DFT results

[B2GP-PLYP-D3(BJ)//ωB97X-D3(BJ)] gas-phase ion-pair formation e⁻ + GaMeF → GaMe⁺ + F⁻ + e⁻ (remark: not checked against measurements): reaction threshold energy from thermochemistry at 0 K = 8.46 eV